Calculated properties

F8 Sc2 Zn1 [#12] by HSE06 hybrid DFT -> optical dielectric constant 2.34, n 1.53, Δn 0.075, reflectivity below the band gap 0.044, electronic dipole polarizability 9.81 Å³ per formula unit